Calculated properties

DFT (r2SCAN) predicts that an As dangling bond (backed by one As, one Ga and one In) with added H near the interface of Al2O3 on As-terminated In0.5Ga0.5As(001) (1.3 Å into the In0.5Ga0.5As from interface 2, the lower As-terminated (001) face of In0.5Ga0.5As against Al2O3) (remark: one site in one model; shallow levels aren't counted; a lower structure may be missing) has a stable charge state across the In0.5Ga0.5As band gap of 0.00 e.